Rh(cyclo[C(CH2)CHCHCHCH])/Rh(211) by rev-vdW-DF2 -> shortest bond from adsorbate Rh to surface Rh 2.55 Å, shortest bond from adsorbate C to surface Rh 2.14 Å, Rh-C bond length within the adsorbate 2.04 Å, longest C-C bond length within the adsorbate 1.49 Å